Calculated properties

Calculations on In2Au3Sr2 (Cmcm) with r2SCAN yield a CIE 1976 lightness of 78, a CIELAB a* of 0.00, a CIELAB b* of 1 and a C* (CIELAB color) of 1.

Calculations on Ta3Te4Se2 (C2/m) with r2SCAN+rVV10 yield a CIE 1976 lightness of 69, a CIELAB a* of -2, a CIELAB b* of 6 and a C* (CIELAB color) of 6.

Calculations on Pd9Zn2Sb (P4/mmm) with r2SCAN yield a main component Vzz of the EFG tensor at Zn of 0.21 ×10²¹ V/m², a Zn-site field-gradient asymmetry parameter of 0.00, an unsigned quadrupole coupling constant (QCC) of Zn of 0.633 MHz, a Zn NQR frequency ν_NQR (highest line) of 0.190 MHz, a main component Vzz of the EFG tensor at Sb of 1.21 ×10²¹ V/m² and a Sb-site field-gradient asymmetry parameter of 0.00.

Calculations on CrTi3V2(PO4)6 (R3) with r2SCAN+U yield an avg. Bader charge (Cr) of 2.01 e, an avg. Bader charge (Ti) of 2.37 e, an avg. Bader charge (V) of 1.63 e, an avg. Bader charge (P) of 3.91 e and an avg. Bader charge (O) of -1.49 e.

With r2SCAN, we obtain for MgSrBa3 (C2/m) a stiffness coefficient c11 of 18.4 GPa, a stiffness coefficient c12 of 5.4 GPa, a stiffness coefficient c13 of 7.5 GPa, a stiffness coefficient c22 of 18.7 GPa, a stiffness coefficient c23 of 7.7 GPa and a stiffness coefficient c33 of 15.5 GPa.

With r2SCAN, we obtain for InAg2YS4 (Imma) an avg. Bader charge (Ag) of 0.51 e, an avg. Bader charge (Y) of 2.04 e, an avg. Bader charge (In) of 1.40 e and an avg. Bader charge (S) of -1.12 e.

Calculations on GaZnMg6 (I4/mmm) with r2SCAN yield an energy width ΔE of the hyperbolic window of 0.00 eV and an average interband ε₂ between 800 and 2500 nm of 57.

With r2SCAN, we obtain for PdPtGa4 (P4/mmm) a bulk elastic modulus of 122 GPa.